First-principles data

At the r2SCAN with the gap of HSE06, with independent particles level, La13Bi11O24Se12 in Amm2 shows a film extinction coefficient at 633 nm of 0.00 and a real part of the film's complex refractive index at 633 nm of 2.74.
At the r2SCAN+rVV10 with the gap of HSE06, with independent particles level, ordered Hg0.75Zn0.25Au2O4 in P-4 shows a film extinction coefficient at 633 nm of 0.00 and a real part of the film's complex refractive index at 633 nm of 2.79.
According to r2SCAN+rVV10 with the gap of HSE06, with independent particles, TlLaHg6Ti8O24 in Pm-3 has a film extinction coefficient at 633 nm of 0.00 and a real part of the film's complex refractive index at 633 nm of 2.83.
At the r2SCAN with the gap of HSE06, with independent particles level, YBi7Au8O24 in Pm shows a film extinction coefficient at 633 nm of 0.00 and a real part of the film's complex refractive index at 633 nm of 2.64.